Computed values

Task: estimate the PET-OMat-S (machine-learned potential) result for CuAg3Hf2P4 (Cm) (remark: doubtful: the cell and its end members may not have kept one structure).
Answer: formation energy referenced to the P-3m1 phases of Cu2HfP2 and Ag2HfP2 9.002 meV/atom

Task: estimate the HSE06 result for CuAgHfP2 (Cm) (remark: doubtful: it includes the strain energy of another functional's geometry).
Answer: formation energy referenced to the P-3m1 phases of Cu2HfP2 and Ag2HfP2 24.51 meV/atom